First-principles data

B2GP-PLYP-D3(BJ)//ωB97X-D3(BJ) run on electron-induced dipolar dissociation of gaseous Al(NH2)2 into Al(NH2)⁺ and NH2⁻ (remark: not checked against measurements) finished: thermochemical threshold energy at 0 K = 10.36 eV
PBE0-D3(BJ)//ωB97X-D3(BJ) run on gas-phase dissociative electron attachment e⁻ + TiCpMe → TiCp + CH3⁻ (remark: not checked against measurements; a ground state's spin is unsure) finished: thermochemical threshold energy at 0 K = 2.98 eV
CCSD(T)//ωB97X-D3(BJ) run on process IF6(g) + e⁻ → IF5(g) + F⁺(g) + 2e⁻ (remark: not checked against measurements) finished: thermochemical threshold energy at 0 K = 18.19 eV
r2SCAN-D4//ωB97X-D3(BJ) run on the gas-phase ion-pair formation e⁻ + Rh(acac)(C2H4)2 → Rh(acac)(C2H4)⁻ + C2H4⁺ + e⁻, acac: acetylacetonato (remark: not checked against measurements) finished: thermochemical threshold energy at 0 K = 11.09 eV
B2GP-PLYP-D3(BJ)//ωB97X-D3(BJ) run on gas-phase ion-pair formation e⁻ + YMeCl2 → YMeCl⁺ + Cl⁻ + e⁻ (remark: not checked against measurements) finished: thermochemical threshold energy at 0 K = 7.96 eV
CCSD(T)//ωB97X-D3(BJ) run on gas-phase DEA reaction ZrClI + e⁻ → ZrI⁻ + Cl (remark: not checked against measurements) finished: thermochemical threshold energy at 0 K = 4.01 eV
r2SCAN-D4//ωB97X-D3(BJ) run on Ir(O)H2 + O⁻ channel of DEA to gaseous IrO2H2 (remark: not checked against measurements) finished: thermochemical threshold energy at 0 K = 3.73 eV
ωB97M-V//ωB97X-D3(BJ) run on gas-phase dissociative electron attachment e⁻ + VMe → V + CH3⁻ (remark: not checked against measurements; a ground state's spin is unsure) finished: thermochemical threshold energy at 0 K = 2.17 eV
ωB97M-V//ωB97X-D3(BJ) run on gas-phase dissociative electron attachment e⁻ + MoCp2(OMe) → MoCp2 + OCH3⁻ (remark: not checked against measurements) finished: thermochemical threshold energy at 0 K = 1.18 eV
ωB97M-V//ωB97X-D3(BJ) run on the gas-phase ion-pair formation e⁻ + YCl3(PH3) → YCl3⁻ + PH3⁺ + e⁻ (remark: not checked against measurements) finished: thermochemical threshold energy at 0 K = 9.20 eV
PBE0-D3(BJ)//ωB97X-D3(BJ) run on gas-phase ion-pair formation e⁻ + CuCp(C2Me2) → CuCp⁻ + MeC≡CMe⁺ + e⁻, C2Me2: 2-butyne (remark: not checked against measurements; a structure keeps a stray imaginary mode) finished: thermochemical threshold energy at 0 K = 9.99 eV
ωB97M-V//ωB97X-D3(BJ) run on electron-induced dipolar dissociation of gaseous SiH(NH2)2 into SiH(NH2)⁺ and NH2⁻ (remark: not checked against measurements) finished: thermochemical threshold energy at 0 K = 10.47 eV
B2GP-PLYP-D3(BJ)//ωB97X-D3(BJ) run on gas-phase dissociative ionization e⁻ + TeMe(NHMe) → Te(NHMe) + CH3⁺ + 2 e⁻ (remark: not checked against measurements) finished: thermochemical threshold energy at 0 K = 11.83 eV
CCSD(T)//ωB97X-D3(BJ) run on gas-phase dissociative electron attachment e⁻ + Si(O)HMe → Si(O)Me + H⁻ (remark: not checked against measurements) finished: thermochemical threshold energy at 0 K = 2.87 eV
ωB97M-V//ωB97X-D3(BJ) run on gas-phase dissociative electron attachment e⁻ + Ir(C5Me5)(C2H4) → Ir(C5Me5)⁻ + C2H4 (remark: not checked against measurements) finished: thermochemical threshold energy at 0 K = 2.07 eV
B2GP-PLYP-D3(BJ)//ωB97X-D3(BJ) run on the gas-phase dissociative electron attachment e⁻ + In(acac) → In + acac⁻, acac: acetylacetonato (remark: not checked against measurements) finished: thermochemical threshold energy at 0 K = 1.23 eV
PBE0-D3(BJ)//ωB97X-D3(BJ) run on gas-phase ion-pair formation e⁻ + WCl5(SMe) → WCl4(SMe)⁺ + Cl⁻ + e⁻ (remark: not checked against measurements) finished: thermochemical threshold energy at 0 K = 6.55 eV
ωB97M-V//ωB97X-D3(BJ) run on gas-phase formation of the bare B⁺ ion via e⁻ + B(OH2) → B⁺ + H2O + 2e⁻ (remark: not checked against measurements; the neutral has a lower form) finished: thermochemical threshold energy at 0 K = 8.48 eV
PBE0-D3(BJ)//ωB97X-D3(BJ) run on gas-phase dissociative ionization e⁻ + TaF5(thf) → TaF5 + THF⁺ + 2 e⁻, thf: tetrahydrofuran (remark: not checked against measurements) finished: thermochemical threshold energy at 0 K = 10.26 eV
r2SCAN-D4//ωB97X-D3(BJ) run on electron-induced dipolar dissociation of gaseous In(NH2)2 into In(NH2)⁺ and NH2⁻ (remark: not checked against measurements) finished: thermochemical threshold energy at 0 K = 8.57 eV
PBE0-D3(BJ)//ωB97X-D3(BJ) run on MoOF3 + F⁻ channel of DEA to gaseous MoOF4 (remark: not checked against measurements) finished: thermochemical threshold energy at 0 K = 1.07 eV
B2GP-PLYP-D3(BJ)//ωB97X-D3(BJ) run on ScF + O⁻ channel of DEA to gaseous ScOF (remark: not checked against measurements) finished: thermochemical threshold energy at 0 K = 5.39 eV
CCSD(T)//ωB97X-D3(BJ) run on gas-phase dissociative ionization e⁻ + GeCl(OMe) → Ge(OMe)⁺ + Cl + 2 e⁻ (remark: not checked against measurements) finished: thermochemical threshold energy at 0 K = 10.73 eV
PBE0-D3(BJ)//ωB97X-D3(BJ) run on SiClBr + F⁻ channel of DEA to gaseous SiFClBr (remark: not checked against measurements) finished: thermochemical threshold energy at 0 K = 1.41 eV
B2GP-PLYP-D3(BJ)//ωB97X-D3(BJ) run on ZrF(NH2) + F⁻ channel of DEA to gaseous ZrF2(NH2) (remark: not checked against measurements; a ground state's spin is unsure) finished: thermochemical threshold energy at 0 K = 3.68 eV
ωB97M-V//ωB97X-D3(BJ) run on the gas-phase dissociative electron attachment e⁻ + RhCp(PH3) → Rh(PH3)⁻ + Cp (remark: not checked against measurements; a ground state's spin is unsure) finished: thermochemical threshold energy at 0 K = 2.65 eV
B2GP-PLYP-D3(BJ)//ωB97X-D3(BJ) run on gas-phase dissociative ionization e⁻ + MoCpMe2 → MoCpMe⁺ + CH3 + 2 e⁻ (remark: not checked against measurements; a ground state's spin is unsure) finished: thermochemical threshold energy at 0 K = 8.42 eV
ωB97M-V//ωB97X-D3(BJ) run on the gas-phase dissociative ionization e⁻ + HfCp(NMe2)2 → Hf(NMe2)2 + Cp⁺ + 2 e⁻ (remark: not checked against measurements) finished: thermochemical threshold energy at 0 K = 12.48 eV
PBE0-D3(BJ)//ωB97X-D3(BJ) run on gas-phase dissociative electron attachment e⁻ + AlH3(NMe3) → AlH3⁻ + NMe3 (remark: not checked against measurements) finished: thermochemical threshold energy at 0 K = 0.88 eV
CCSD(T)//ωB97X-D3(BJ) run on gas-phase dissociative electron attachment e⁻ + GeH2(tBu) → GeH(tBu) + H⁻ (remark: not checked against measurements) finished: thermochemical threshold energy at 0 K = 1.70 eV
B2GP-PLYP-D3(BJ)//ωB97X-D3(BJ) run on process TaCl4(NSi2H6)(g) + e⁻ → TaCl3(NSi2H6)(g) + Cl⁺(g) + 2e⁻ (remark: not checked against measurements) finished: thermochemical threshold energy at 0 K = 16.89 eV
r2SCAN-D4//ωB97X-D3(BJ) run on e + SnCl2(OH2) → H2O + SnCl2+ + 2e (dissociative ionization, gas phase) (remark: not checked against measurements) finished: thermochemical threshold energy at 0 K = 10.50 eV